Within DFT (r2SCAN), Au5LaGe2 in Immm is found to have an imaginary part of the interband dielectric function at 0.5 eV of 48, an imaginary part of the interband dielectric function at 0.75 eV of 38, an imaginary part of the interband dielectric function at 1 eV of 29, an imaginary part of the interband dielectric function at 1.25 eV of 23, an imaginary part of the interband dielectric function at 1.5 eV of 21 and an imaginary part of the interband dielectric function at 2 eV of 19.
NiRh2In3 in P-3m1 was studied in DFT (r2SCAN), where its imaginary part of the interband dielectric function at 3 eV equals 8.8 and its imaginary part of the interband dielectric function at 5 eV equals 9.1.
Within r2SCAN+rVV10 shifted to the HSE06 gap, C5H6N2O4 in C2/c is found to have a refractive index at 589 nm for light polarized along b of 1.66, a refractive index at 589 nm at 49° to the c axis of 1.71 and a refractive index n at 33° from [100] (λ = 589 nm) of 1.84.
Within r2SCAN+U, Ti3NbV2P6O24 in R3 is found to have a volume of 12.6 Å³ per atom.
Al3ZnZr3Ge2 in P-62m was studied in DFT (r2SCAN), where its Vzz(Ge) equals -5.75 ×10²¹ V/m², its EFG asymmetry parameter η at the Ge site equals 0.00, its magnitude of CQ(Ge) equals 27.3 MHz and its highest ν_NQR(Ge) equals 4.54 MHz.
Within DFT (r2SCAN), SnIrZr in F-43m is found to have a G-modulus of 44.1 GPa, a Young's modulus (Y) of 121 GPa, a Poisson's ratio (μ) of 0.37, a ρ_calc of 10.4 g cm⁻³, a bulk modulus of elasticity of 152 GPa and an A^U of 0.14.
C14H8N2O4 in Pc was studied in r2SCAN + spin-orbit coupling, where its valence-band spin splitting equals 0.00 meV and its SOC-induced conduction-band spin splitting equals 0.00 meV.
CdCs2GeS4 in Fddd was studied in r2SCAN+rVV10, where its Cs 5p orbital occupancy per atom equals 6.0, its centroid of the occupied Cs 5p PDOS (E_VBM = 0) equals -7.89 eV, its Cd 4d orbital occupancy per atom equals 10, its centroid of the occupied Cd 4d PDOS (E_VBM = 0) equals -7.60 eV, its Ge 4s orbital occupancy per atom equals 1.2 and its centroid of the occupied Ge 4s PDOS (E_VBM = 0) equals -9.61 eV.
Within r2SCAN+rVV10, AgICl2 in C2/m is found to have an Ag 4d orbital occupancy per atom of 9.9, a centroid of the occupied Ag 4d PDOS (E_VBM = 0) of -2.65 eV, an I 5p orbital occupancy per atom of 4.8, a centroid of the occupied I 5p PDOS (E_VBM = 0) of -1.99 eV, a Cl 3p orbital occupancy per atom of 5.4 and a centroid of the occupied Cl 3p PDOS (E_VBM = 0) of -3.81 eV.
Within r2SCAN+rVV10 shifted to the HSE06 gap, K4Au2SbP in Amm2 is found to have a calculated E_onset − Eg of 0.43 eV, a photon energy at which the direct absorption coefficient reaches 10 μm⁻¹ of 2.44 eV, a direct-transition absorption coefficient α(589 nm) of 1.6 per μm and an ideal solar conversion efficiency of a 0.5 micron thick PV cell without phonon-assisted absorption of 20.7 %.
In5MgCa2 in I4/mmm was studied in DFT (r2SCAN), where its imaginary part of the interband dielectric function at 0.5 eV equals 79, its imaginary part of the interband dielectric function at 0.75 eV equals 74, its imaginary part of the interband dielectric function at 1 eV equals 67, its imaginary part of the interband dielectric function at 1.25 eV equals 49, its imaginary part of the interband dielectric function at 1.5 eV equals 33 and its imaginary part of the interband dielectric function at 2 eV equals 15.
BaCoTeO5 in C2/c was studied in r2SCAN+U, where its maximum sphere-projected spin moment equals 2.50 μB.